bare (0001) surface of α-Al2O3, surface Al atom (bonded to 3 O, and to O of the adsorbate; 0.3 Å above the adsorbate-free surface's top heavy atom) beside intact adsorbed MoOCl4, coverage = 0.73/nm2 by r2SCAN ΔSCF on r2SCAN+rVV10 geometries (remark: its lab check passed, but had no case like this; partly dissociated, with a bond stretched by over 18%; its calibration, in a metal, may not carry over; a bond of the surface opens) → Al 2p3/2 XPS binding energy referred to the vacuum level of the surface before adsorption and calibrated to a single measured peak 78.81 eV
bare NiAl(110) surface, surface Al atom (bonded to 6 Ni and 2 Al, and to 2 F of the adsorbate; 0.5 Å above the adsorbate-free surface's top heavy atom) beside reacted WF6 (split into F5W (on Al and Ni) and F (on Al)), coverage = 1.08/nm2 by PBEsol ΔSCF on r2SCAN+rVV10 geometries (remark: its lab check passed, but had no case like this; its calibration, in a metal, may not carry over; other products may be lower) → Al 2p3/2 core-electron binding energy (CEBE) from E_F on a scale anchored to one measured line 73.60 eV
bare RuAl(110), surface Al atom (bonded to 6 Ru and 3 Al, and to F of the adsorbate; 0.1 Å above the adsorbate-free surface's top heavy atom) beside intact adsorbed TaF5, coverage 1.00 per nm² by RPBE ΔSCF on r2SCAN+rVV10 geometries (remark: its lab check passed, but had no case like this; its calibration, in a metal, may not carry over) → Al 2p3/2 core-electron binding energy (CEBE) from E_F on a scale anchored to one measured line 72.44 eV